First-principles data

When an In atom (neighbours O at 2.04, 2.04, 2.18, 2.18 and 2.29 Å; nearest metal Zn at 2.92 Å; 2.57 Å from the defect) at interstitial H (charge +1; as a hydroxyl; nearest metals In at 2.6 Å, Ga at 2.6 Å, In at 2.7 Å, Ga at 2.8 Å and In at 2.8 Å) in amorphous In-Ga-Zn oxide (In:Ga:Zn = 2:1:1) is calculated with LAK on r2SCAN geometries (remark: such values missed their lab check, which had only other elements; a learned potential made the glass), the ¹¹⁵In quadrupolar coupling constant C_Q is -289 MHz and the asymmetry parameter of the nuclear quadrupole interaction is 0.62.

When an In atom (bonded to 5 O; 3.54 Å from the defect) at an O vacancy holding two H (charge +2; as one H on metal and a hydroxyl; the missing O was bonded to 1 In and 3 Zn; nearest metals Zn at 1.9 Å, In at 1.9 Å, Zn at 2.0 Å, Zn at 3.1 Å and Zn at 3.2 Å) in amorphous InGaZnO4 of low density (4.75 g/cm³) is calculated with HSE06 on r2SCAN geometries (remark: such values missed their lab check, which had only other elements; a learned potential made the glass), the ¹¹⁵In quadrupolar coupling constant C_Q is 262 MHz.

When an In atom (bonded to 6 O; 3.35 Å from the defect) at interstitial H (charge -1; as H on metal; nearest metals In at 1.9 Å, In at 1.9 Å, In at 2.5 Å, In at 2.8 Å and Zn at 3.3 Å) in a-InGaZnO (In:Ga:Zn = 5:1:3) is calculated with r2SCAN (remark: such values missed their lab check, which had only other elements; a learned potential made the glass; usually not the lowest form at this charge), the ¹¹⁵In quadrupolar coupling constant C_Q is -182 MHz and the asymmetry parameter of the nuclear quadrupole interaction is 0.35.

When an In atom (bonded to 5 O at 2.06 to 2.25 Å) in amorphous In-Ga-Zn oxide (In:Ga:Zn = 4:2:3) (defect-free, quenched sample 6) is calculated with r2SCAN (remark: such values missed their lab check, which had only other elements; a learned potential made the glass), the ¹¹⁵In quadrupolar coupling constant C_Q is 145 MHz and the asymmetry parameter of the nuclear quadrupole interaction is 0.83.

When an In atom (bonded to 6 O; 2.78 Å from the defect) at an O vacancy holding one H (charge +1; as H on metal; the missing O was bonded to 3 In and 1 Ga; nearest metals Ga at 1.8 Å, In at 2.3 Å, In at 2.4 Å, In at 2.8 Å and In at 3.7 Å) in a-In-Ga-O (cation ratio In:Ga = 3:1) is calculated with r2SCAN (remark: such values missed their lab check, which had only other elements; a learned potential made the glass), the ¹¹⁵In quadrupolar coupling constant C_Q is -349 MHz and the asymmetry parameter of the nuclear quadrupole interaction is 0.86.

When an In atom (bonded to 5 O and 1 H; to 6 O without the defect; 1.96 Å from the defect) at an O vacancy holding two H (charge +2; as one H on metal and a hydroxyl; the missing O was bonded to 4 In; nearest metals In at 2.0 Å, In at 2.1 Å, In at 2.7 Å, In at 2.8 Å and In at 3.8 Å) in non-crystalline In2O3 is calculated with r2SCAN (remark: such values missed their lab check, which had only other elements; a learned potential made the glass), the ¹¹⁵In quadrupolar coupling constant C_Q is -213 MHz and the asymmetry parameter of the nuclear quadrupole interaction is 0.86.

When an In atom (bonded to 6 O at 2.08 to 2.35 Å) in a-In-Ga-O (cation ratio In:Ga = 1:1) (quenched structure 4, no defects) is calculated with HSE06 on r2SCAN geometries (remark: such values missed their lab check, which had only other elements; a learned potential made the glass; the sign means little, as η is near 1), the ¹¹⁵In quadrupolar coupling constant C_Q is -171 MHz.

We ran r2SCAN on an In atom (with a share of the trapped electrons; neighbours O at 2.15, 2.17, 2.20 and 2.34 Å; nearest metal In at 2.85 Å; 2.62 Å from the defect) at interstitial H (charge -1; as a hydroxyl; nearest metals Ga at 2.4 Å, In at 2.6 Å, In at 2.6 Å, In at 2.6 Å and In at 2.9 Å) in amorphous In-Ga-Zn oxide (In:Ga:Zn = 2:2:1) (remark: such values missed their lab check, which had only other elements; a learned potential made the glass; it may ionize in a larger cell; metals trap two of the electrons, and in HSE06 such forms are almost never as stable as charge +1) and found that its ¹¹⁵In quadrupolar coupling constant C_Q is 137 MHz and its asymmetry parameter of the nuclear quadrupole interaction is 0.34.